W2SSe3 [P2/m] (-1% biaxial strain in the (001) plane) was studied in GFN1-xTB (tight binding), where its volume equals 18.0 Å³/atom. CsBa2PI2 [P-6m2] was studied in PBE+D3 (remark: doubtful), where its hole mass (harmonic mean over directions) equals 5.577 m_e.